Calculated properties

[transition-state theory on optB88-vdW//r²SCAN+rVV10] methyl-terminated amorphous SiO₂ with residual OH (2.8 Si-CH₃ and 1.4 OH per nm²), a model of SiOCH, (1,3-cyclohexadiene)(p-cymene)ruthenium adsorbed on a full inhibitor layer of acetic acid (bound by AcOH + OH* → C2H3O2* + H2O; 0.7 per nm²), lateral cell area: 1.45 nm² (remark: not checked against measurements; one patch of a glass that a learned potential made; the slab may have a lower form; with estimated vibrations): Arrhenius activation energy of molecular desorption (250 °C) = 0.95 eV, log10 of the rate constant of molecular desorption in s⁻¹ (150 °C) = 7.6, log10 of the rate constant of molecular desorption in s⁻¹ (250 °C) = 9.8, log10 of the rate constant of molecular desorption in s⁻¹ (350 °C) = 11.3